Sr3MnFeO7 (I4mm)
functional: r2SCAN+U
stiffness coefficient c11: 268 GPa
stiffness coefficient c12: 80.5 GPa
stiffness coefficient c13: 88.0 GPa
stiffness coefficient c33: 252 GPa
stiffness coefficient c44: 81.1 GPa
stiffness coefficient c66: 105 GPa

ferrous titanate (Cc)
functional: r2SCAN+U
stiffness coefficient c44: 61.8 GPa
stiffness coefficient c55: 63.8 GPa
stiffness coefficient c66: 80.7 GPa
stiffness coefficient c15: -26.4 GPa
stiffness coefficient c25: 9.1 GPa
stiffness coefficient c35: -6.6 GPa

Ba3Ni2Zn4 (C2/m)
functional: r2SCAN
real part of the relative permittivity at 633 nm: -6.9
imaginary part of the dielectric function at 633 nm: 14

Cu3As4O6F6 (I23)
functional: r2SCAN+U
E_form: -1.57 eV atom⁻¹